Calculated properties

When bulk GaInO3 (β-Ga2O3 type, C2/m) is measured, the band gap is 3.3 eV (approximate). Within PBE0@PBE, the (0001) face of GaInO3 (gallium indium oxide) (R-3) (t_film = 9.4 Å) is found to have a computed minimum direct energy gap of 4.210 eV. The (0001) surface of corundum-type In2O3 (R-3c) (9.8 Å film) was studied in DFT-LDA (remark: doubtful: it includes the strain energy of another functional's geometry), where its surface energy γ equals 1.29 J/m². Within GGA-PBE, bismuth substituting for silicon (next to 2 C) in Si4CGe3 (Amm2) (1 of 16 replaced) is found to have an energy of substitution of -0.46 eV. Within PET-OMAD-S (machine-learned potential), Ba4Zn2BiSb3 (barium zinc bismuth antimonide) (Cm) is found to have a Hill-averaged shear modulus G_H of 16.35 GPa, a Young's modulus (Voigt–Reuss–Hill average) of 41.88 GPa, a highest zone-center phonon frequency of the computed cell of 166.0 cm^-1 and a formation energy referenced to the Ibam phases of Ba2ZnBi2 and Ba2ZnSb2 of 1.009 meV atom⁻¹. Molybdenum substituting for tantalum (8-fold site) in hexagonal Ta5Si3 (1 of 20 replaced) was studied in GGA-PBEsol, where its a equals 7.459 angstrom, its lattice parameter c equals 5.202 angstrom, its doped-site bond distance d_avg, averaged over the 8 nearest neighbours equals 2.596 angstrom and its relative change in volume per atom equals -0.587 %. When bulk ZnS (zincblende, F-43m) is measured, the band gap is 3.7 eV (300 K). The (11-20) face of 9R-ZnS (t_film = 5.7 Å) was studied in HSE, where its computed minimum direct energy gap equals 3.945 eV. Within PET-MAD-S 1.6 (machine-learned potential), the (100) face of rutile MgF2 (t_film = 4.6 Å) is found to have a surface energy γ of 0.87 J/m². The (110) face of MgCdTe2 (magnesium cadmium telluride) (I-42d) (t_film = 11.4 Å) was studied in GGA-PBEsol, where its ionization energy equals 5.56 eV. Germanium substituting for gallium in Pd5GaAs (palladium gallium arsenide) (P4/mmm) (1 of 4 replaced) was studied in PET-OMAD-S (machine-learned potential), where its energy of substitution equals 0.60 eV. Within MACE-MPA-0+D3(BJ) (machine-learned potential), a neutral molybdenum-site vacancy in WMoSe4 (tungsten molybdenum selenide) (P-6m2) (-1.6% biaxial (0001) strain, 24-atom supercell, elemental reference states) is found to have an energy of formation of 3.79 eV. Within GGA-PBE, the (101) face of intermetallic La2Cu2In (P4/mbm) (t_film = 3.5 Å) is found to have a density of states within about 0.2 eV of the Fermi energy of 0.999 states/eV per atom. Within GGA-PBEsol, gallium substituting for germanium in Co4GeSi3 (R3) (1 of 4 replaced) is found to have a computed energy gap between occupied and unoccupied states of 0.000 eV. Within GGA-PBEsol, TaNbCN (P3m1) is found to have an a of 2.978 angstrom and a lattice parameter c of 5.702 angstrom. A 2D form of W2MoS5Te (Cm) (1 monolayer) was studied in GGA-PBE (remark: doubtful), where its electron affinity (EA) equals 3.97 eV. A thin film exposing the (110) face of Ta (ca. 9 Å thick, outermost tantalum exchanged for titanium) was studied in GGA-PBE, where its total magnetic moment per atom equals 0.48 μ_B/atom. Within PBEsol+D3(BJ), a 2D form of H4MgCdO4 (C2/m) (1 monolayer) is found to have an ionization energy of 4.16 eV. In experiments on Ni3Fe (Pm-3m), the ordered moment is 3 μB (for Fe, ordered alloy, approximate value, neutron scattering). Within WC, L12 Ni3Fe (Pm-3m) is found to have a density of states within about 0.4 eV of the Fermi energy of 0.872 states/eV per atom, a DOS spin polarization near E_F of -58.05 % and a maximum local spin moment of 2.920 Bohr magnetons. Within r²SCAN, a thin film exposing the (101) face of CuO (copper oxide) (ca. 8 Å thick, outermost oxygen exchanged for selenium) is found to have a density of states within about 0.2 eV of the Fermi energy of 0.323 states/eV per atom, a DOS spin polarization near E_F of -3.24 % and a maximum local spin moment of 0.481 Bohr magnetons. The (001) face of RhSi (rhodium silicide) (P21/c) (t_film = 7.7 Å) was studied in RPBE, where its density of states within about 0.2 eV of the Fermi energy equals 0.393 states/eV per atom. Within GGA-PBEsol, YSc2In2N5 (C2/m) is found to have a volume of 12.3 Å³ per atom. Within HSE06@PBE, a 2D form of InSbSeTe2 (R3m) (number of layers: 2) (remark: doubtful) is found to have an ionization energy of 4.85 eV. Nitrogen substituting for carbon (site 7 of 8) in SnSi7C8 (R3m) (12.5% N-doped) was studied in SCAN, where its maximum local spin moment equals 0.214 Bohr magnetons. Within RPBE, Hf substituting for Ca in CaBe2Ge2 (P4/nmm) (1 in 8) (remark: doubtful: it includes the strain energy of another functional's geometry) is found to have an energy of substitution of 1.50 eV. Within GGA-PBEsol, a thin film exposing the (001) face of HfTa2C3 (hafnium tantalum carbide) (film thickness ~10 Å, {110}-oriented with respect to the parent cubic axes, Nb in place of the outermost Ta) is found to have a workfunction of 4.07 eV.